Computed values

According to r2SCAN meta-GGA, the recoil ejection of O from the surface of clean W(110) surface after addition of 7.1 O/nm² (kick along the outward normal to the O atom, which has 3 O-W bonds to the surface and is outermost, 0.85 nm² cell at 0 K) has a mean length of its O-W bonds to the surface (before the kick) of 2.06 Å, an initial Bader charge of the O recoil atom of -1.04 e and a mean partial charge from Bader analysis on the tungsten attached to it before momentum transfer of 0.49 e.